{"compound": "orthorhombic Na1 O8 Pa2 U1", "space_group": "F222", "method": "r²SCAN", "absolute local spin moment on U including SOC [μ_B]": 0.78, "net spin moment with SOC [μB per formula unit]": 0.90}
{"compound": "triclinic Li2Al2Si4O11(OH)2·H2O", "space_group": "P1", "method": "r²SCAN", "formation energy relative to the convex hull [meV atom⁻¹]": 84, "E_coh [eV atom⁻¹]": 5.50, "crystallographic density D_x [g/cc]": 2.33, "measured": "density 2.28 g/cm³ (bikitaite, calculated from X-ray cell)"}
{"compound": "trigonal Cu1 Te2 Y1", "space_group": "P3m1", "method": "r²SCAN+rVV10", "mean atoms-in-molecules (AIM) basin volume for Y [Å^3]": 16.3, "mean atoms-in-molecules (AIM) basin volume for Cu [Å^3]": 16.2, "mean atoms-in-molecules (AIM) basin volume for Te [Å^3]": 39.2}
{"compound": "monoclinic Al3 Sc2 Zn3", "space_group": "Pm", "method": "r²SCAN", "plasma frequency [eV]": 4.68, "square root of the mean-square Fermi velocity [×10⁵ m/s]": 5.69, "ρ·λ [×10⁻¹⁶ Ω m²]": 14.0, "smallest intraband plasma frequency [eV]": 4.51, "maximum plasma frequency [eV]": 4.99, "ρλ product along the best axis [×10⁻¹⁶ Ω m²]": 10.5}
{"compound": "RbAg2PSeS3", "space_group": "Cm", "method": "r²SCAN", "energy separation between the two highest valence bands [eV]": 0.80}
{"compound": "Fr3Lu(PO4)2", "space_group": "P-3m1", "method": "r²SCAN", "electron band mass [m₀]": 0.39}
{"compound": "orthorhombic Sn2 Sr5 Te2", "space_group": "Cmce", "method": "r²SCAN+rVV10 shifted to the HSE06 gap", "calculated absorption edge offset above E_g [eV]": 0.02, "E_onset (direct absorption, α = 10/μm) [eV]": 1.98, "direct contribution to the absorption coefficient at 589 nm [per μm]": 29, "ideal solar cell efficiency for a 0.5 μm thick absorber with direct absorption only [%]": 32.6}
{"compound": "Ca2CeVO6", "space_group": "P21/c", "method": "r²SCAN+U", "formation energy relative to the convex hull [meV atom⁻¹]": 99, "crystallographic density D_x [g/cc]": 4.78}
{"compound": "tetragonal C2 Cs1 Cu1", "space_group": "P4_2/mmc", "method": "r²SCAN shifted to the HSE06 gap", "index of refraction at 589 nm for light polarized perpendicular to the c-axis": 2.10, "n_c(589 nm)": 1.71}
{"compound": "FePd2Ag", "space_group": "R3m", "method": "r²SCAN", "magnetic moment per atom [Bohr magnetons per atom]": 0.93}
{"compound": "monoclinic Ag2 Cl8 Na1 Sn1", "space_group": "P2/m", "method": "HSE06", "calculated bandgap [eV]": 0.37}
{"compound": "hexagonal Ge2 Mg3 Pd1 Sc3", "space_group": "P-62m", "method": "r²SCAN", "B_0 [GPa]": 83}
{"compound": "monoclinic P1 Si1 Te2 Y4", "space_group": "P2/m", "method": "r²SCAN+rVV10", "remark": "metallic, and in good metals electrons carry most of the heat", "bulk-to-shear modulus ratio": 1.52, "v_l [km/s]": 5.10, "shear sound velocity [km/s]": 3.02, "mean sound velocity v_m [km/s]": 3.35, "characteristic Debye temperature Θ [K]": 335, "theoretical minimum κ_L [W/m-K]": 0.70}
{"compound": "cubic Hf1 Nb1 Zn4", "space_group": "F-43m", "method": "r²SCAN", "formation energy [eV atom⁻¹]": -0.25}
{"compound": "RbLuMnS3", "space_group": "Cmcm", "method": "r²SCAN+rVV10", "mean atoms-in-molecules (AIM) basin volume for Rb [Å^3]": 27.4, "mean atoms-in-molecules (AIM) basin volume for Lu [Å^3]": 13.7, "mean atoms-in-molecules (AIM) basin volume for Mn [Å^3]": 12.7, "mean atoms-in-molecules (AIM) basin volume for S [Å^3]": 31.7}
{"compound": "Sr6Ge2ON", "space_group": "Fm-3m", "method": "r²SCAN+rVV10", "real part of the dielectric constant at a wavelength of 633 nm": 8.3, "imaginary dielectric function ε_2(633 nm)": 1.4}
{"compound": "orthorhombic Co1 Mn3", "space_group": "Cmcm", "method": "r²SCAN", "volume dependence of the magnetic moment, ∂ln m/∂ln V": 0.70, "bulk modulus (K) [GPa]": 112}
{"compound": "Ba5SeS4", "space_group": "Immm", "method": "r²SCAN+rVV10", "bulk-to-shear modulus ratio": 1.75, "v_l [km/s]": 4.23, "shear sound velocity [km/s]": 2.41, "mean sound velocity v_m [km/s]": 2.68, "characteristic Debye temperature Θ [K]": 248, "theoretical minimum κ_L [W/m-K]": 0.49}
{"compound": "NaCa2IO6", "space_group": "P21/c", "method": "r²SCAN + spin-orbit coupling", "magnitude of the valence-band spin splitting [meV]": 0.00, "valence-band spin-splitting coefficient α [eV Å]": 0.00, "magnitude of the conduction-band spin splitting [meV]": 0.00, "SOC-induced spin-splitting parameter α (conduction band) [eV Å]": 0.00}
{"compound": "K3Cu(CN)4", "space_group": "R3c", "method": "r²SCAN", "electric field gradient V_zz at K [×10²¹ V/m²]": 1.36, "EFG asymmetry parameter η at the K site": 0.82, "magnitude of the K quadrupole coupling constant [MHz]": 1.98, "maximum potassium nuclear quadrupole resonance (NQR) frequency [MHz]": 1.10, "electric field gradient V_zz at Cu [×10²¹ V/m²]": 0.48, "EFG asymmetry parameter η at the Cu site": 0.00}
{"compound": "monoclinic In1 Sb1 Te3", "space_group": "P2_1/m", "method": "r²SCAN+rVV10", "volume-normalized absorption cross section of a small nanosphere in water (400–700 nm) [μm²/μm³]": 7.2, "volume-normalized absorption cross section of a small nanosphere in water (700–1350 nm) [μm²/μm³]": 2.7}
{"compound": "LaPdAs2", "space_group": "Cmcm", "method": "r²SCAN", "unscreened Drude plasma frequency ħω_p [eV]": 4.64, "minimum unscreened plasma energy over polarizations [eV]": 2.25, "lowest plasmon energy ħω_pl [eV]": 12.57, "solar absorptance of an opaque sample [%]": 46, "visible transmittance T_vis at a film thickness of 10 nm [%]": 29, "hyperbolic spectral bandwidth Δ(ħω) [eV]": 0.00}
{"compound": "monoclinic Cs2 Np1 Pb1 S4", "space_group": "P2/m", "method": "r²SCAN+rVV10", "absolute local spin moment on Np including SOC [μ_B]": 2.80}
{"compound": "monoclinic ordered In0.25Al0.75N", "space_group": "Cm", "method": "r²SCAN", "C44 [GPa]": 98.7, "C55 [GPa]": 108, "C66 [GPa]": 96.0, "C15 [GPa]": 20.3, "C25 [GPa]": -9.5, "C35 [GPa]": -6.9}